First-principles data

With vdW-DF2, we obtain for Sc3GeTe2(001) surface (Fddd) (18.0-Å-thick slab) (remark: doubtful: it includes the strain energy of another functional's geometry) a surface formation energy of 1.15 J m-2. With r²SCAN+SOC, we obtain for LuBiO4(001) surface (P2/c) (10.8-Å-thick slab) (remark: doubtful: it includes the strain energy of another functional's geometry) a surface formation energy of 1.18 J m-2.